Calculated properties

DFT (r2SCAN) run on Sn2Ge2SeSTe2 (space group Pc), 2 + 2 superlattice finished: cell volume per atom = 28 Å^3/atom
hybrid DFT (HSE06) run on YGaGe2 (space group P4/mmm, No. 123) finished: density of states N(E) averaged over approximately E_F ± 0.4 eV = 0.325 states/eV per atom, Hill shear modulus = 35.61 GPa, Hill-averaged Young's modulus = 92.62 GPa, elastic stiffness constant C11 = 115.6 GPa, elastic stiffness constant C12 = 56.23 GPa, elastic stiffness constant C13 = 61.37 GPa